r2SCAN+rVV10 gives Br2CdO2Pb2 (space group C2/m) an elastic shear modulus of 16 GPa and a modulus of elasticity of 41 GPa.
r²SCAN gives ScAu2 (space group I4/mmm) an elastic shear modulus of 52 GPa and a modulus of elasticity of 137 GPa.